{"formula": "hexagonal GaRuHf", "sg": "P-62m, #189", "xc": "DFT-r2SCAN", "minimum ruthenium–gallium bond distance d_min [Å]": 2.57, "minimum hafnium–ruthenium bond distance d_min [Å]": 2.77}
{"formula": "CsKAl2Cl8", "sg": "R-3", "xc": "r²SCAN+rVV10", "minimum aluminum–chlorine bond distance d_min [Å]": 2.14, "minimum potassium–chlorine bond distance d_min [Å]": 3.13, "minimum cesium–chlorine bond distance d_min [Å]": 3.58}
{"formula": "rhombohedral gadolinium dichloride", "sg": "R3m, #160", "xc": "r²SCAN+rVV10", "minimum gadolinium–chlorine bond distance d_min [Å]": 2.77}
{"formula": "HoNiC2", "sg": "Amm2", "xc": "DFT-r2SCAN", "nearest-neighbour C–C distance [Å]": 1.37, "minimum nickel–carbon bond distance d_min [Å]": 1.92, "minimum holmium–carbon bond distance d_min [Å]": 2.61}
{"formula": "triclinic YPSe₂S₂", "sg": "P-1, #2", "xc": "r²SCAN+rVV10", "minimum phosphorus–sulfur bond distance d_min [Å]": 2.07, "minimum phosphorus–selenium bond distance d_min [Å]": 2.16, "minimum yttrium–sulfur bond distance d_min [Å]": 2.80}
{"formula": "hexagonal In₅CuY₃", "sg": "P-62m, #189", "xc": "DFT-r2SCAN", "minimum copper–indium bond distance d_min [Å]": 2.84, "nearest-neighbour In–In distance [Å]": 2.93, "minimum yttrium–copper bond distance d_min [Å]": 2.97}
{"formula": "Ba2Pt5B4", "sg": "C2/m", "xc": "DFT-r2SCAN", "nearest-neighbour B–B distance [Å]": 1.69, "minimum platinum–boron bond distance d_min [Å]": 2.18, "minimum barium–boron bond distance d_min [Å]": 3.17}
{"formula": "rhombohedral GaPt₈Ba₃", "sg": "R3m, #160", "xc": "DFT-r2SCAN", "minimum platinum–gallium bond distance d_min [Å]": 2.61, "nearest-neighbour Pt–Pt distance [Å]": 2.72, "minimum barium–platinum bond distance d_min [Å]": 3.12}
{"formula": "tetragonal Am₅NaSe₈", "sg": "I-4, #82", "xc": "r²SCAN+rVV10", "minimum americium–selenium bond distance d_min [Å]": 2.92, "minimum sodium–selenium bond distance d_min [Å]": 2.97}
{"formula": "hexagonal Fe₃VZr₂", "sg": "P6₃/mmc, #194", "xc": "DFT-r2SCAN", "nearest-neighbour Fe–Fe distance [Å]": 2.49, "minimum vanadium–iron bond distance d_min [Å]": 2.54, "minimum zirconium–iron bond distance d_min [Å]": 2.94}
{"formula": "trigonal MgCaBaBr₆", "sg": "P-31c, #163", "xc": "r²SCAN+rVV10", "minimum magnesium–bromine bond distance d_min [Å]": 2.68, "minimum calcium–bromine bond distance d_min [Å]": 2.87, "minimum barium–bromine bond distance d_min [Å]": 3.21}
{"formula": "Na2C2", "sg": "I41/acd", "xc": "DFT-r2SCAN", "nearest-neighbour C–C distance [Å]": 1.25, "minimum sodium–carbon bond distance d_min [Å]": 2.60}
{"formula": "CaPb4S5", "sg": "Immm", "xc": "r²SCAN+rVV10", "minimum calcium–sulfur bond distance d_min [Å]": 2.85, "minimum lead–sulfur bond distance d_min [Å]": 2.93}
{"formula": "monoclinic C₁₃H₁₂ClNO", "sg": "P2₁, #4", "xc": "r²SCAN+rVV10", "minimum hydrogen–oxygen bond distance d_min [Å]": 0.97, "minimum hydrogen–nitrogen bond distance d_min [Å]": 1.04, "minimum carbon–hydrogen bond distance d_min [Å]": 1.08, "minimum carbon–nitrogen bond distance d_min [Å]": 1.35, "nearest-neighbour C–C distance [Å]": 1.37, "minimum hydrogen–chlorine bond distance d_min [Å]": 2.05}
{"formula": "monoclinic CuPb₂Li₂B₄O₁₀", "sg": "C2/c, #15", "xc": "r²SCAN+U", "minimum boron–oxygen bond distance d_min [Å]": 1.34, "minimum lithium–oxygen bond distance d_min [Å]": 1.87, "minimum copper–oxygen bond distance d_min [Å]": 1.93, "minimum lead–oxygen bond distance d_min [Å]": 2.23}
{"formula": "Ti4Fe3Ir", "sg": "P4/mmm", "xc": "DFT-r2SCAN", "minimum titanium–iron bond distance d_min [Å]": 2.54, "minimum titanium–iridium bond distance d_min [Å]": 2.69}
{"formula": "TiNiPd6", "sg": "P4/mmm", "xc": "DFT-r2SCAN", "nearest-neighbour Pd–Pd distance [Å]": 2.73, "minimum titanium–palladium bond distance d_min [Å]": 2.73, "minimum nickel–palladium bond distance d_min [Å]": 2.74}
{"formula": "monoclinic VTeI", "sg": "P2₁/m, #11", "xc": "r²SCAN+rVV10", "minimum vanadium–tellurium bond distance d_min [Å]": 2.63, "minimum vanadium–iodine bond distance d_min [Å]": 2.85}
{"formula": "orthorhombic AmBO₃", "sg": "Pnma, #62", "xc": "DFT-r2SCAN", "minimum boron–oxygen bond distance d_min [Å]": 1.36, "minimum americium–oxygen bond distance d_min [Å]": 2.40}
{"formula": "orthorhombic AuPd₅Sc₆", "sg": "Cmmm, #65", "xc": "DFT-r2SCAN", "minimum scandium–palladium bond distance d_min [Å]": 2.82, "minimum scandium–gold bond distance d_min [Å]": 2.88}
{"formula": "monoclinic Ba₆Sb₂AsS", "sg": "P2₁/c, #14", "xc": "r²SCAN+rVV10", "minimum barium–sulfur bond distance d_min [Å]": 3.11, "minimum barium–arsenic bond distance d_min [Å]": 3.15, "minimum barium–antimony bond distance d_min [Å]": 3.49}
{"formula": "trigonal Ba₂PF", "sg": "P3m1, #156", "xc": "r²SCAN+rVV10", "minimum barium–fluorine bond distance d_min [Å]": 2.62, "minimum barium–phosphorus bond distance d_min [Å]": 3.07}
{"formula": "monoclinic WRb₂Cl₂F₄", "sg": "C2/m, #12", "xc": "r²SCAN+U", "minimum tungsten–fluorine bond distance d_min [Å]": 1.95, "minimum tungsten–chlorine bond distance d_min [Å]": 2.45, "minimum rubidium–fluorine bond distance d_min [Å]": 2.92}
{"formula": "trigonal ZrHg₃Se₂F₆", "sg": "P-3m1, #164", "xc": "DFT-r2SCAN", "minimum zirconium–fluorine bond distance d_min [Å]": 2.02, "minimum mercury–selenium bond distance d_min [Å]": 2.50}
{"formula": "CsIO3", "sg": "R3m", "xc": "DFT-r2SCAN", "minimum iodine–oxygen bond distance d_min [Å]": 1.81, "minimum cesium–oxygen bond distance d_min [Å]": 3.23}
{"formula": "C7H11NO7", "sg": "P21", "xc": "r²SCAN+rVV10", "minimum hydrogen–oxygen bond distance d_min [Å]": 0.97, "minimum hydrogen–nitrogen bond distance d_min [Å]": 1.03, "minimum carbon–hydrogen bond distance d_min [Å]": 1.08, "minimum carbon–oxygen bond distance d_min [Å]": 1.22}
{"formula": "monoclinic Au₃Ag₂Pd₄", "sg": "C2/m, #12", "xc": "DFT-r2SCAN", "minimum palladium–gold bond distance d_min [Å]": 2.80, "minimum silver–gold bond distance d_min [Å]": 2.84}
{"formula": "monoclinic AuCs₆Br₂Cl₃", "sg": "C2/m, #12", "xc": "r²SCAN+rVV10", "minimum cesium–chlorine bond distance d_min [Å]": 3.47, "minimum cesium–gold bond distance d_min [Å]": 3.58, "minimum cesium–bromine bond distance d_min [Å]": 3.59}
{"formula": "rhombohedral Fe₃La", "sg": "R-3m, #166", "xc": "DFT-r2SCAN", "nearest-neighbour Fe–Fe distance [Å]": 2.51, "minimum lanthanum–iron bond distance d_min [Å]": 3.05}
{"formula": "monoclinic NpLiNa₂S₄", "sg": "P2/m, #10", "xc": "DFT-r2SCAN", "minimum neptunium–sulfur bond distance d_min [Å]": 2.50, "minimum lithium–sulfur bond distance d_min [Å]": 2.61, "minimum sodium–sulfur bond distance d_min [Å]": 2.81}
{"formula": "hexagonal Ga₃Pd₂Sc₃", "sg": "P-62m, #189", "xc": "DFT-r2SCAN", "minimum scandium–palladium bond distance d_min [Å]": 2.73, "minimum palladium–gallium bond distance d_min [Å]": 2.77}
{"formula": "orthorhombic Co₃Mn₂V", "sg": "Cmmm, #65", "xc": "DFT-r2SCAN", "minimum vanadium–cobalt bond distance d_min [Å]": 2.44, "minimum manganese–cobalt bond distance d_min [Å]": 2.48}